formula	space group	system	functional	result
HgTiCO	P3m1	-	MACE-MPA-0 (machine-learned potential)	volume per atom 15.1 Å3/atom
WMo	Cmmm	cell parameters taken from NbMo	DFT (PBE)	calculated energy band gap 0.00 eV